We ran r2SCAN+rVV10//rev-vdW-DF2 on EtCp adsorbed on Al-terminated Ni2Al3(10-11) (remark: the same calculation in rev-vdW-DF2 missed its lab check) and found that its formation energy (reference species: CH4(g), H2(g)) is 6.17 eV. We ran rev-vdW-DF2 on Hf(HCl)(NH2)CpCl adsorbed on Hf/N-terminated HfN(100) (remark: this method missed its lab check; some starts fell apart, so it may be short-lived) and found that its formation energy w.r.t. Hf(s) + CH4(g) + HCl(g) + NH3(g) + H2(g) is 0.39 eV. We ran r²SCAN on H interstitial near the interface of SiO2 on Si(001) at −1.5% biaxial strain (1.4 Å into the amorphous SiO2 from interface 1, bonded to 1 Si at charge +1, bonded to 1 O at charge -1, Fermi level at the VBM of Si, against H2 molecules) (remark: one site in one model; not checked against measurements) and found that its formation energy, charge state +1 is -0.42 eV. When SiHI2 on Cl-precovered (5.7 nm⁻²) Ni-terminated δ-Ni2Si(100), b<a<c (A = 1.05 nm²) is calculated with optB88-vdW//rev-vdW-DF2 (remark: the same calculation in rev-vdW-DF2 missed its lab check on clean surfaces), the ΔEf (vs. HI(g), SiH4(g), H2(g)) is -3.09 eV. We ran HSE06 on interstitial O near the interfaces of Hf0.5Zr0.5O2 on an interfacial SiO2 layer on Si(001) (0.3 Å into the amorphous Hf0.5Zr0.5O2 from interface 2, the first interface of SiO2 with Hf0.5Zr0.5O2, bonded to 1 Hf + 1 O + 1 Zr at charge 0, bonded to 1 Si + 1 Zr at charge -2, Fermi level at the VBM of Si, against O2 molecules) (remark: one site in one model; the defect moves or rebonds away from this site; not checked against measurements) and found that its formation energy, charge state -2 is -0.50 eV. When adsorbed CHOH on Ir(211) with preadsorbed CO at 9.1 per nm² (A = 1.09 nm²) is calculated with optB88-vdW//rev-vdW-DF2 (remark: the same calculation in rev-vdW-DF2 missed its lab check on clean surfaces), the ΔEf (vs. CH4(g), H2O(g), H2(g)) is 1.32 eV and the ΔE_ads relative to the clean surface (positive = weaker adsorption) is 0.85 eV. When SiH3SiH2 adsorbed on Ru/Si-terminated CsCl-type RuSi(110) precovered with 2.1 tmm per nm² (0.97 nm² cell, tmm: trimethylenemethane) is calculated with r2SCAN+rVV10//rev-vdW-DF2 (remark: the same calculation in rev-vdW-DF2 missed its lab check on clean surfaces; a bond is so stretched that an adsorbate may be little more than its pieces), the formation energy (reference species: SiH4(g), H2(g)) is -2.55 eV. We ran RPBE//rev-vdW-DF2 on adsorbed SiCl3 on Si-terminated Mo3Si(110) carrying 4.4 pre-adsorbed Cl per nm² (A = 1.35 nm²) (remark: the same calculation in rev-vdW-DF2 missed its lab check on clean surfaces) and found that its ΔEf (vs. HCl(g), SiH4(g), H2(g)) is -2.46 eV and its ΔE_ads relative to the clean surface (positive = weaker adsorption) is 0.11 eV. We ran HISS on W_Hf near the a-HfO2/a-InGaZn4O7 interface (0.6 Å into the amorphous HfO2 from interface 1, at a site bonded to 5 O, Fermi level at the VBM of amorphous InGaZn4O7, against bcc W and hcp Hf) (remark: one site in one model; a hybrid's energy for a metal is a doubtful reference; not checked against measurements) and found that its formation energy, charge state +2 is -1.77 eV and its formation energy, charge state +1 is 1.48 eV. When cyclo[CCCHCHCH]* on D0₂₃-ZrAl3(110), Al termination is calculated with optB88-vdW//rev-vdW-DF2 (remark: the same calculation in rev-vdW-DF2 missed its lab check), the formation energy (reference species: CH4(g), H2(g)) is 5.65 eV. We ran RPBE//rev-vdW-DF2 on CH2NCH adsorbed on Si-terminated IrSi(011) (b < a < c) precovered with 7.6 Si nm⁻² (A = 1.57 nm²) (remark: the same calculation in rev-vdW-DF2 missed its lab check on clean surfaces) and found that its ΔEf (vs. CH4(g), NH3(g), H2(g)) is 2.59 eV and its ΔE_ads relative to the clean surface (positive = weaker adsorption) is -0.86 eV. We ran rev-vdW-DF2 on Al(EtCp)Cl adsorbed on Al-terminated NiAl(100) (remark: this method missed its lab check; an adsorbate's ring lies on the surface, and has nearly left its metal; some starts fell apart, so it may be short-lived) and found that its formation energy taking Al(s), CH4(g), HCl(g) and H2(g) as the reference states is 3.29 eV. When CH3CHI adsorbed on a (110) molybdenum surface already carrying 2.3 acetylacetonate groups per square nanometer (1.75 nm² cell, acac: acetylacetonate) is calculated with RPBE//rev-vdW-DF2 (remark: the same calculation in rev-vdW-DF2 missed its lab check on clean surfaces; an adsorbed state may be short-lived; the layer has a lower arrangement that the search missed), the ΔEf (vs. CH4(g), HI(g), H2(g)) is 2.86 eV. When oxygen interstitial defect in amorphous In-Ga-Zn oxide of metal composition In:Ga:Zn = 2:1:2 (where the defect of charge 0 is a peroxide species, first O coordinated to Ga at 1.88 Å and In at 2.24 Å, second to In at 2.19 and 2.24 Å, EF at the bottom of the conduction band, with respect to 1/2 O2) is calculated with r²SCAN (remark: a learned potential made the glass; not checked against measurements, and a related check on crystals missed; one site in one model), the formation energy of the defect in the 0 charge state is 0.87 eV. We ran optB88-vdW//rev-vdW-DF2 on AlH(CH3)2Cl adsorbed on the Al/Cu-terminated (001) surface of η2-CuAl, indexed with b < c < a (remark: the same calculation in rev-vdW-DF2 missed its lab check) and found that its formation energy taking Al(s), CH4(g), HCl(g) and H2(g) as the reference states is -2.09 eV. When Cl_i in a-In-Zn-O (In:Zn = 1:5) (at a site where it rests at charge -1 as a chloride ion, with Cl bonded to Zn at 2.44 Å, Zn at 2.57 Å, Zn at 2.76 Å, In at 2.76 Å, Fermi level at the conduction band minimum, against ½Cl2) is calculated with HSE06 (remark: a learned potential made the glass; not checked against measurements; one site in one model), the formation energy of the defect in the -1 charge state is -0.19 eV. When CHCNH on Al/Cu-terminated θ-CuAl2(101) is calculated with RPBE//rev-vdW-DF2 (remark: the same calculation in rev-vdW-DF2 missed its lab check), the ΔEf (vs. CH4(g), NH3(g), H2(g)) is 4.10 eV. When F_i in a-Ga-Zn-O (Ga:Zn = 5:1) (site where it relaxes to a fluoride ion in charge state -1, F coordinated to two Ga atoms at 1.94 and 1.96 Å, EF at the CBM, relative to ½F2) is calculated with HSE06 (remark: a learned potential made the glass; not checked against measurements; one site in one model), the formation energy of the defect in the -1 charge state is -3.55 eV. When interstitial oxygen close to the interface between SiO2 and GaN(1-100) (0.6 Å into the amorphous SiO2 from interface 1, bonded to 2 Si at charge 0, Fermi level at the VBM of GaN, against O2 molecules) is calculated with HISS (remark: one site in one model; the defect moves or rebonds away from this site; not checked against measurements), the formation energy, charge state 0 is -1.71 eV. We ran HISS on interstitial O near the interface of Al2O3 on cation-terminated In0.5Ga0.5As(001) (5.8 Å into the amorphous Al2O3 from interface 1, the upper cation-terminated (001) face of In0.5Ga0.5As against Al2O3, bonded to 2 Al + 1 O at charge 0, bonded to 3 Al at charge -2, Fermi level at the VBM of In0.5Ga0.5As, against O2 molecules) (remark: one site in one model; includes a wider rearrangement of the stack; not converged with the cell's size; not checked against measurements) and found that its formation energy, charge state -2 is -0.35 eV. We ran HISS on N-for-O substitution near the SiO2/Si3N4 interface (5.2 Å into the amorphous SiO2 from interface 2, at a site bonded to 2 Si, Fermi level at the VBM of amorphous Si3N4, against N2 molecules and O2 molecules) (remark: one site in one model; not checked against measurements) and found that its formation energy, charge state +1 is 6.34 eV and its formation energy, charge state 0 is 5.41 eV. We ran optB88-vdW//rev-vdW-DF2 on CHOH adsorbed on Rh(211) precovered with 2.8 CH2CHCH2 per nm² (1.07 nm² cell) (remark: the same calculation in rev-vdW-DF2 missed its lab check on clean surfaces) and found that its ΔEf (vs. CH4(g), H2O(g), H2(g)) is 1.15 eV. When a near-interfacial V_O center in the SiO2 (amorphous)/β-Ga2O3(010) stack (3.7 Å into the β-Ga2O3 from interface 1, at a site bonded to 3 Ga, Fermi level at the VBM of β-Ga2O3, against O2 molecules) is calculated with r²SCAN (remark: one site in one model; not checked against measurements), the formation energy, charge state +2 is 0.59 eV, the formation energy, charge state +1 is 2.91 eV and the formation energy, charge state 0 is 4.85 eV. We ran optB88-vdW//rev-vdW-DF2 on atomic H adsorbed on Ru(10-15) precovered with 0.6 cymene per nm² (1.69 nm² cell, cymene: p-cymene) (remark: the same calculation in rev-vdW-DF2 missed its lab check on clean surfaces; the search may have missed a lower arrangement of the layer) and found that its E_f [reference species: H2(g)] is -0.68 eV.